Computed values

DFT (PBEsol) predicts that HfCoSi in F-43m, No. 216 (-2.25% biaxial strain in the (110) plane) has a density of electronic states g(E) within roughly 0.2 eV on either side of the Fermi level of 1.517 states/eV per atom, a mean magnitude of the group velocity on the Fermi surface of 1.693 10⁵ m/s, a spin polarization near EF of -16.74 %, a highest spin moment of any atom of 0.313 μ_B, an E_strain of 12.15 meV per atom and a ⟨σ∥⟩ (tension positive) of -5.576 GPa.
HSE06 hybrid DFT gives PbBi₂RuO₆ in R32, No. 155 (at 6 GPa) a highest spin moment of any atom of 1.498 μ_B.
DFT-LDA predicts that a 2D slab of Sc₂Se₂Te (remark: doubtful) has a valence band maximum below the vacuum level of 5.47 eV.
PET-MAD-S 1.6 (machine-learned potential) gives Ir2Ag2AlAs in P4mm a lowest Γ-point phonon frequency excluding acoustic modes (imaginary reported as negative) of 52.24 cm⁻¹.
GLLB-SC gives Ge₂SbScTe₅ in P3m1, No. 156 an orientationally averaged effective hole mass (harmonic average) of 0.126 m_0.
When unstrained SiC (4H, P63mc) is measured, the band gap is 3.26 eV (300 K). r2SCAN meta-GGA gives 4H-SiC in P6₃mc, No. 186 (-1.2% biaxial strain in the (0001) plane) a calculated band gap Eg of 2.51 eV.
WC predicts that beta-Ti has a density of electronic states g(E) within roughly 0.2 eV on either side of the Fermi level of 2.150 states/eV per atom and a mean magnitude of the group velocity on the Fermi surface of 3.094 10⁵ m/s.
DFT (PBE) predicts that CoCuZn₄Hg₄ in Cmm2, No. 35 (-2.4% uniaxial strain along [100]) has a longest Cu–neighbour distance in the first coordination sphere of 2.790 Å and an avg. transverse strain εT of 0.841 %.
MACE-MPA-0 (machine-learned potential) gives VHf₂NbC₄ in Pmmm, No. 47 (-2% biaxial strain in the (001) plane) an atomic volume of 11.1 Å^3/atom.
DFT (PBEsol) gives BaCuTiO4 in I4mm (at 8 GPa) a unit-cell parameter a of 3.667 Å, a lattice constant c of 12.38 Å, a ρ_calc of 6.237 g/cc, an average nearest-neighbor distance of 2.012 Å and an average of the 4 shortest interatomic distances from the Ti site of 2.004 Å.
SevenNet-0 (machine-learned potential) gives Mg₂ZnO₃ in P-3m1, No. 164 (-3% uniaxial strain along [0001]) a lowest Γ-point phonon frequency excluding acoustic modes (imaginary reported as negative) of 147.1 cm⁻¹.
DFT (PBEsol) gives CsCl-type YRh a B0 of 122 GPa.
DFT (PBEsol) predicts that ZrNbN₂ in P4/mmm, No. 123 (-3% uniaxial strain along [110]) has a calculated band gap Eg of 0.00 eV.
HSE06@PBE gives InGa6AlN8 in P-42m a calculated Eg (direct) of 2.543 eV.
PET-OMat-S (machine-learned potential) gives GeSi4C5 in P3m1 an atomic volume of 10.8 Å^3/atom.
PBEsol+D3(BJ) predicts that a 2D slab of InGa₅Te₆ has a me* of 0.32 m_0.
DFT (PBE) gives ordered Na₀.₅Li₀.₅NbO₃ in R3, No. 146 (+1.5% shear strain between [0001] and [11-20]) an E_strain of 0.171 meV per atom and a shear stress of 0.300 GPa.
PET-OMat-S (machine-learned potential) gives V₂NiGaN in P4/mmm, No. 123 (remark: without LO-TO splitting) a highest phonon wavenumber at q = 0 (without LO–TO splitting) of 671 cm⁻¹.
DFT (PBE) predicts that InAlP2 in R3m (+2% biaxial strain in the (0001) plane) has a unit-cell parameter a of 4.131 Å, a lattice constant c of 78.76 Å, a ρ_calc of 3.489 g/cc, an average nearest-neighbor distance of 2.458 Å, a shortest center-to-vertex distance in the In coordination polyhedron of 2.551 Å and a longest In–neighbour distance in the first coordination sphere of 2.588 Å.
DFT (PBE) predicts that Ba2PrNiSe5 in Cmc21 has an atomic volume of 30.8 Å^3/atom.
PBE+U gives Gd₂Mo₄Si₅ in Ibam, No. 72 a calculated E_CBM − E_VBM over the mesh k-points only (may exceed the true Eg, taken as 0 if below 0.1 eV) of 0.00 eV.
r2SCAN meta-GGA predicts that ordered Ba₀.₅Sr₀.₅ZrO₃ in Cmmm, No. 65 has a calculated band gap Eg of 3.71 eV.
r2SCAN meta-GGA predicts that Au₂FeVF₇ in Imma, No. 74 has a net spin moment of 0.56 μB/atom.
AM05 predicts that LaLuAl₂O₆ in I-42m, No. 121 has a calculated band gap Eg of 3.80 eV.
SevenNet-0 (machine-learned potential) predicts that TaTi₃C₄ in Pm-3m, No. 221 has a B0 of 271 GPa.
HSE06 hybrid DFT predicts that TiSn₂PtSe₈ in C2/m, No. 12 (on the lattice of ZrSn2PtSe8) has a calculated Eg (direct) of 0.733 eV.
DFT (PBEsol) gives Be₂NiCdAl₂ in Pm, No. 6 (at 12 GPa) an atomic volume of 12.5 Å^3/atom.
DFT-LDA gives Lu₂CH₂ in I-4m2, No. 119 a calculated Eg (direct) of 1.336 eV.
DFT (PBEsol) predicts that Ga₄Br₇ in R-3m, No. 166 has an orientationally averaged effective hole mass (harmonic average) of 2.012 m_0.
DFT (PBEsol) predicts that ordered Sn₀.₄Ge₀.₂Si₀.₄ in Imm2, No. 44 (+2.4% uniaxial strain along [100]) has an atomic volume of 26.2 Å^3/atom.
EAM (force field) gives FeMo₂ in P-3m1, No. 164 (P-3m1 order with 67% unlike pairs) a B0 of 201 GPa.
DFT (PBEsol) gives MnInAl in Fmmm, No. 69 (-0.8% biaxial strain in the (010) plane) an atomic volume of 17.5 Å^3/atom.